Simulation summary

Compound & Space group & System & Method & Remark & Result \\
\hline
C2/CoSi₂(110) with mixed Co/Si termination & - & - & rev-vdW-DF2 & this method missed its lab check & formation energy w.r.t. CH₄(g) + H₂(g) 3.81 eV \\
amorphous SiCN:H dielectric whose H atomic fraction is 21% (represented by Si₄₆N₃₂C₂₆H₂₈) & - & reaction Si-N + HF → Si-F + H-N of one molecule with one Si-N bond, at one 1.81 Å bond picked for a low transition state, with the attacked Si bonded to 2 N and 2 C, and the leaving N to 3 Si at angles of 95° and 130° to the bond, with the molecule beside it, before it reacts & r2SCAN+rVV10 & the glass is a bond-switching model & Si–N distance for the scissile bond (attacked to departing atom) 1.86 Å; distance between the attacked Si and the F of the molecule 3.18 Å; d(F_molecule–H_transferred) 1.05 Å; separation between the departing nitrogen and the hydrogen being transferred 1.42 Å \\
bare Ru(0001) & - & surface Ru atom (bonded to H and 9 Ru; level with the adsorbate-free surface's top heavy atom; one of 6 alike) beside reacted PH3 (split into P (on Ru) and 3 × H (on Ru)), coverage 0.99 per nm² & r2SCAN ΔSCF on r2SCAN+rVV10 geometries & its lab check passed, but had no case like this; other products may be lower & Ru 3d5/2 BE (vs. E_F, one-point calibration to experiment) 279.70 eV; ruthenium 3d5/2 core-electron binding energy shift (ΔCEBE) from the same level in the substrate -0.29 eV; initial-state part of BE(Ru 3d5/2) − BE(substrate Ru 3d5/2) -0.23 eV; final-state (screening) contribution to the Ru 3d5/2 binding energy shift from the substrate line -0.06 eV \\
single Sc atom on suspended single-layer 1H-TaS₂ with one V_S in the top face & - & - & RPBE on rev-vdW-DF2 geometries & not checked against measurements & through-layer migration barrier for an atom landing on the upper face, relative to its landing site 2.59 eV; E_a for penetration of the sheet from below, from the landing site 2.65 eV \\
θ-Al₂O₃ & - & N_O–V_O center, lowest formation energy configuration for each q & HSE06 & not checked against measurements & lowest principal elastic dipole moment at charge -1 and E_F = E_v (positive sign: defect expands the lattice) -2.2 eV; second-largest principal value of the elastic dipole tensor P_ij at q = -1 with the Fermi level at the valence band edge (positive sign for expansion) 1.9 eV; largest principal elastic dipole component, q = -1, Fermi level referenced to and set at the VBM (positive sign for lattice dilation) 5.2 eV \\
isolated Ru adatom on Cu(100) with 25% Ni in the top layer & - & - & r2SCAN+rVV10 & not checked against measurements; the added element's arrangement is assumed & lowest hopping diffusion barrier 1.176 eV; energy barrier for the exchange mechanism with a surface atom 0.863 eV \\
amorphous In-Zn oxide (In:Zn = 1:3) & - & Zn atom (bonded to 5 O at 1.97 to 2.29 Å), defect-free, quenched sample 2 & r2SCAN with semicore states & such values missed their lab check; a learned potential made the glass; the sign means little, as η is near 1 & C_Q (e²qQ/h) of ⁶⁷Zn 30.2 MHz \\
a Si dangling bond (backed by three Si) near the interface of SiO2 on Si(001) & - & 0.7 Å into the Si from interface 2, total charge +1, reaction: Si-H + H in a bond of the channel → bare Si + H2 & r2SCAN + harmonic transition-state theory & one path at one site in one model; only H's modes are counted; no tunnelling; the same calculation in HSE06 missed its lab check & hydrogen-to-deuterium isotope effect on the backward reaction rate at 125 °C 2.4; hydrogen-to-deuterium isotope effect on the backward reaction rate at 400 °C 2.2 \\
substrate-free ZrO₂ film with a thickness of 6 cation layers, cut parallel to the (001) plane of the polar Pca21 crystal & - & bulk polarization along c, 1×2 supercell (53 Å²) containing 2 Al in place of Zr in the central layers and 1 O vacancy, with 2 OH⁻ bound to the positive termination and as many H⁺ to the negative & r2SCAN on r2SCAN+rVV10 geometries & not checked against measurements; the doped film is only metastable; sensitive to the arrangement of H; its sign can depend on which middle layer the dopants took & E_vac offset change vs. undoped film (P+ face minus P− face) 0.28 eV \\
amorphous indium gallium zinc oxide with an atomic ratio of In:Ga:Zn = 1:4:1 & - & O atom (bonded to 2 In and 1 Ga; 2.58 Å from the defect) at interstitial H (charge +1; as a hydroxyl; nearest metals Ga at 2.5 Å, Zn at 2.5 Å, In at 3.0 Å, Ga at 3.4 Å and In at 3.4 Å) & r2SCAN & not checked against measurements; a learned potential made the glass; without the cell's charged background, about 0.2 eV higher per unit of positive charge; with the core hole its sign may differ & initial-state oxygen 1s core-electron binding energy minus its mean value in the film without defects 0.24 eV; initial-state O 1s core-level shift (CLS) from the same atom's binding energy in the pristine structure 0.11 eV \\
hydroxylated monoclinic ZrO2(-111), with 4.5 bridging OH per nm² & - & surface Zr atom (bonded to 6 O, and to N of the adsorbate; 1.5 Å below the adsorbate-free surface's top heavy atom; one of 2 alike) beside the adsorbed product of the step O-Zr(C5H5)(NMe2)2* + O3 → O-Zr(NMe2)2(C5H5O3)* (earlier: ZrCp(NMe2)3 binds at O-H and loses NMe2 as HNMe2), coverage 0.75 per nm² & HSE06 ΔSCF on r2SCAN+rVV10 geometries & its lab check passed, but had no case like this; its calibration, in a metal, may not carry over; the product may have lower forms; less sure for a transition metal in a compound & Zr 3d5/2 XPS binding energy referred to the vacuum level of the surface before adsorption and calibrated to a single measured peak 186.04 eV \\
HF on Si(111) whose top Si atoms each carry one OH & - & adsorbed as the whole molecule, 0.87 per square nanometre & r2SCAN+rVV10 & an idealized termination & net charge of the adsorbed species by Bader partitioning -0.05 e; adsorption-induced change in vacuum level, ΔE_vac 0.30 eV \\
pair of neutral Si and Fe atoms in vacuum & - & spin-polarized (unrestricted), lowest state found & scalar-relativistic r2SCAN & - & spin-squared expectation value ⟨S²⟩ at 1.8 Å 2.60; spin-squared expectation value ⟨S²⟩ at 2 Å 3.00 \\
amorphous SiO₂ surface with 4.1 F atoms per nm² & - & (dimethylamino)trimethylsilane adsorbed, surface cell area 1.45 nm² & HSE06-D3(BJ)//r2SCAN+rVV10 & not checked against measurements; one patch of a glass that a learned potential made; the slab has a lower form & adsorption energy for molecular (undissociated) adsorption, negative if favourable -0.76 eV \\
MgI₂ → MgI + I (gas phase) & - & - & r2SCAN-D4//ωB97X-D3(BJ) & not checked against measurements & D_0 3.34 eV \\
HfO₂ glass & - & reaction Hf-O + H2O → Hf-OH + H-O of one molecule with one Hf-O bond, one typical reaction site, bond length 2.21 Å, first shell of the attacked Hf: 6 O, of the leaving O: 4 Hf at 92°, 97° and 121° to the bond & PBE0-D3(BJ) on r2SCAN+rVV10 geometries & the same calculation in r2SCAN+rVV10 missed its lab check on reaction energies; a learned potential made the glass; other bonds change too; the search is unsure in glasses with a metal & overall reaction energy from the free gas molecule and guest-free glass to the product (negative if downhill) 1.13 eV \\
γ-InSe & R3m & Alᵢ & DD-RSH-CAM + a hydrogenic model with r2SCAN's band mass & a lower state may be missing; the guest may have taken a host atom's site; this method missed its lab check & (+1/0) thermodynamic transition level above the valence band edge 1.43 eV; (+1/0) thermodynamic transition level below the conduction band edge 0.02 eV \\
gaseous C2F5COF & - & name: pentafluoropropionyl fluoride & ωB97M-V without VV10//ωB97X-D3(BJ) & - & μ_tot 0.80 D; rotationally averaged electronic polarisability in the static limit 6.75 Å³ \\
α-SnO & P4/nmm & P on Sn's site, in the growth that favours it most, with chemical potentials relative to the elements of -1.46 eV for P and 0 eV for Sn & r2SCAN+rVV10 with HSE06 band edges + a hydrogenic model with r2SCAN's band mass & an unsure finite-size correction; not checked against measurements & defect formation energy ΔH_D,q (q = 0, E_F = E_V) 2.52 eV \\
gas-phase reaction Bi(OiPr)3 → BiH(OiPr)2 + Me2CO & - & - & transition-state theory on PBE0-D3(BJ) & not checked against measurements & decadic logarithm of k∞ in s⁻¹ at a temperature of 200 °C -1.9; decadic logarithm of k∞ in s⁻¹ at a temperature of 300 °C 0.9; decadic logarithm of k∞ in s⁻¹ at a temperature of 400 °C 2.8 \\
amorphous indium gallium zinc oxide with an atomic ratio of In:Ga:Zn = 2:1:2 & - & In atom (bonded to 5 O; 3.06 Å from the defect) at an O vacancy (charge +2; the missing O was bonded to 2 In and 1 Zn; nearest metals In at 2.3 Å, In at 2.4 Å, Zn at 2.8 Å, In at 2.8 Å and In at 3.1 Å) & r2SCAN & such values missed their lab check, which had only other elements; a learned potential made the glass & ¹¹⁵In C_Q -230 MHz; quadrupolar asymmetry 0.86 \\
gas-phase reaction SiMe3(NEt2) → SiHMe3 + EtN=CHMe & - & - & transition-state theory on ωB97M(2)//PBE0-D3(BJ) & not checked against measurements & decadic logarithm of k∞ in s⁻¹ at a temperature of 200 °C -24.7; decadic logarithm of k∞ in s⁻¹ at a temperature of 300 °C -18.1; decadic logarithm of k∞ in s⁻¹ at a temperature of 400 °C -13.5 \\
Co(PF₃)₂(ads) on Co(0001) & - & - & rev-vdW-DF2 & this method missed its lab check; a bond is so stretched that an adsorbate may be little more than its pieces; a ligand is bound by another atom than usual & formation energy w.r.t. Co(s) + HF(g) + PH₃(g) + H₂(g) -4.56 eV \\
zinc-blende SiC & - & Zn_C & DD-RSH-CAM & - & PL FWHM (300 K, electron capture, initial charge +2) 0.45 eV \\
gaseous TiF4(NH3) & - & name: amminetetrafluorotitanium & ωB97X-D3(BJ) & - & ZPE 1.315 eV \\
Nb₃Cl₇ & Cmce & - & rev-vdW-DF2 & not checked against measurements & enthalpy of formation at 298 K from solid Nb and Cl₂ gas at 1 bar (harmonic approximation) -1.434 eV/atom \\
the reaction Si(CH3)3(N(CH3)2)* → Si(CH3)3* + N(CH3)2* on Mo(110) & - & - & optB88-vdW//rev-vdW-DF2 & the same calculation in rev-vdW-DF2 missed its lab check; a lower path, on which other bonds change too, may exist; only an estimate, as no saddle converged & activation energy (E_a) relative to the adsorbed reactant state 1.09 eV; apparent activation barrier, referenced to the gas-phase reactant -0.09 eV \\
product complex of the gas-phase reaction Si(OCH3)3(CH2CH2CH3) + Si(OH)2(OSiH3)2 → Si(OCH3)2(CH2CH2CH3)(OSi(OH)(OSiH3)2) + CH3OH & - & singlet; second reactant: a molecular model of a geminal silanol; surface modeled: silica & ωB97X-D3(BJ) & - & entropy change from the isolated reactants at 298 K and 1 bar -209.5 J/(mol K); overall charge on the first reactant's atoms by Hirshfeld (stockholder) partitioning 0.18 e \\
amorphous sp²-bonded BN & - & one HF molecule, at one cell's lowest site, centred 2.72 Å from the nearest atom of the undisturbed glass, closest contact H to N 1.74 Å, at rest & r2SCAN+rVV10 & the glass is a bond-switching model; for the intact gas, which may also react with the glass & rigid-host harmonic ω_max of the guest 3080 cm⁻¹; 2nd highest harmonic frequency of the guest (host atoms fixed) 890 cm⁻¹; 3rd highest harmonic frequency of the guest (host atoms fixed) 820 cm⁻¹; 4th largest harmonic wavenumber of the guest species with the host immobilized 180 cm⁻¹; 5th largest harmonic wavenumber of the guest species with the host immobilized 110 cm⁻¹; 6th largest harmonic wavenumber of the guest species with the host immobilized 60 cm⁻¹ \\
substitutional nitrogen impurity (N_O) in amorphous In-Ga-Zn-O of composition In:Ga:Zn = 3:2:1 & - & n-type limit (E_F at the CBM), chemical potentials set by ½N₂ and ½O₂, original first shell of the O site: Ga at 1.97 Å, In at 2.12, 2.19 and 2.22 Å & r2SCAN & a learned potential made the glass; not checked against measurements, and a related check on crystals missed; a single hole may be bound too weakly; one site in one model & E^f (q = 0) 4.63 eV \\
clean TiN(100) surface & - & reaction MoOF4 → MoOF4* (between the inhibitors) at a full inhibitor layer of butanethiol (bound by BuSH → C4H9S* + ½ H2; 5.6 per nm²), less one molecule per cell,, surface cell area 1.78 nm² & optB88-vdW//r2SCAN+rVV10 & not checked against measurements; the reference layer relaxed to a lower form; the top may be a constrained point on the way into the layer & saddle-point energy relative to the isolated reactants -0.41 eV \\
aqueous Ge–Si scission in a Ge(SiH₃)(OH)₂-SiH₃ cluster used to model SiGe (H2O as the attacking species, F⁻ as the assisting anion) & - & explicit solvation by 3 further H2O, 1 mol dm⁻³ etchant, by an associative mechanism & PBE0-D3(BJ)/SMD//B3LYP-D4 & this method missed its lab check; the change with temperature is unreliable; ωB97M-V's barriers for Ge and SiGe are far above those from measured etch rates & base-10 logarithm of the per-bond Eyring rate in s⁻¹ at 80 °C and an etchant concentration of 1 mol L⁻¹ -7.8 \\